First-principles data

Formula; Case; Theory; Remark; Result
COOH(ads) on Ru(0001) precovered with cyclopentadienyl (Cp) groups at 1.9 per nm²; slab area 1.59 × 10⁻¹⁴ cm² per cell; rev-vdW-DF2; -; "q_Bader(ads) -0.53 e; ΔWF on adsorption -0.13 eV; highest adsorbate normal-mode frequency (harmonic approximation) 3481 cm-1"
SiH3SiH2 adsorbed on Mo(110) precovered with 7.1 F per nm²; 1.12 nm² cell; rev-vdW-DF2; "the layer rearranges into a higher form than its reference, and a lower one may exist; an adsorbate has partly split"; "q_Bader(ads) -0.74 e; ΔWF on adsorption -0.32 eV; highest adsorbate normal-mode frequency (harmonic approximation) 2147 cm-1"
XeF2 adsorbed on Ge(100)-(2×1), with one H on each dimer atom; coverage 0.78 per nm², intact; r2SCAN+rVV10; at best metastable, as a reacted form is lower in r2SCAN+rVV10; "total Bader charge summed over the adsorbate atoms, net of nuclear charge -0.08 e; VL shift upon adsorption 0.07 eV"
Mn₂(CO)₁₀ adsorbed on the α-cristobalite SiO₂ (101) surface (4.9 single silanols nm⁻²); molecular adsorption, coverage 0.61 nm⁻²; r2SCAN+rVV10; -; "total Bader charge summed over the adsorbate atoms, net of nuclear charge -0.01 e; VL shift upon adsorption -0.16 eV"
TaF₅ on Ir(111) with one fcc-hollow O per four surface Ir atoms in a (2×2) arrangement; molecular adsorption, coverage 0.98 nm⁻²; r2SCAN+rVV10; a bond of the surface opens; "total Bader charge summed over the adsorbate atoms, net of nuclear charge -0.16 e; adsorbate-induced work-function shift, Δφ 0.99 eV"